{"compound": "amorphous SiO2 with 4.1 OH per nm²", "system": "reaction C2F3O2* + H2 → CF3COOH + H* at a full inhibitor layer of CF3COOH (bound by CF3COOH + OH* → C2O2F3* + H2O; 3.4 per nm²), 1.45 nm² cell", "method": "HSE06-D3(BJ)//r²SCAN+rVV10", "remark": "r2SCAN+rVV10 missed its lab check on layers' densities and losses; one patch of a glass that a learned potential made; the slab has a lower form", "reaction barrier from the adsorbed state [eV]": 1.87, "transition-state energy relative to the separated reactants [eV]": 1.76, "reaction energy to the adsorbed products, relative to the separated reactants [eV]": 0.51, "E(separated products) − E(separated reactants) [eV]": 0.84, "gaseous product desorption energy [eV]": 0.34}
{"compound": "clean W(110) surface", "system": "HfCl4 adsorbed on a full inhibitor layer of (tert-butyl)(dimethylamino)dimethylsilane (bound by SiMe2(tBu)(NMe2) → SiC8H20N* + ½ H2; 2.0 per nm²), less one molecule per cell,, 1.48 nm² cell, gas at 10 Pa", "method": "transition-state theory on optB88-vdW//r²SCAN+rVV10", "remark": "not checked against measurements; with estimated vibrations", "log10(θ) at adsorption-desorption equilibrium for the intact molecule, 250 °C, reactions ignored": 0.0}
{"compound": "amorphous Al₂O₃ with 7.2 OH per 100 Å² of surface", "system": "MoCl5 adsorbed on a full inhibitor layer of FC6H4NH2 (bound by FC6H4NH2 + OH* → C6H5NF* + H2O; 3.6 per nm²), less one molecule per cell,, 1.11 nm² cell", "method": "transition-state theory on optB88-vdW//r²SCAN+rVV10", "remark": "not checked against measurements; one patch of a glass that a learned potential made; the slab has a lower form; with estimated vibrations", "Ea(molecular desorption, 400 °C) in the Arrhenius rate law [eV]": 1.16, "log10(k_des/s⁻¹) for molecular desorption at 250 °C": 7.9, "log10(k_des/s⁻¹) for molecular desorption at 400 °C": 10.4, "log10(k_des/s⁻¹) for molecular desorption at 550 °C": 12.0}
{"compound": "w-CoO(0001) with a bridging OH density of 5.7 × 10¹⁴ cm⁻² (Co native oxide model)", "system": "reaction O-H* + Ru(tmm)(CO)3 → O-Ru(CO)3(tmm·H)* (Ru(tmm)(CO)3 = tricarbonyl(trimethylenemethane)ruthenium) at a full inhibitor layer of butylphosphonic acid (bound by BuPO3H2 → PC4H10O3* + H*; 2.8 per nm²), 1.40 nm² cell, gas at 10 Pa", "method": "transition-state theory on optB88-vdW//r²SCAN+rVV10", "remark": "not checked against measurements; a higher saddle may lie on the way; a product has no bond to the surface, and might desorb; a surface atom is drawn up, over an unknown barrier; an unconfirmed saddle; other bonds change too; the true top may be higher; this method nearly closes the oxide's gap; with estimated vibrations", "lg(k_rev/s⁻¹), T = 250 °C": 6.3}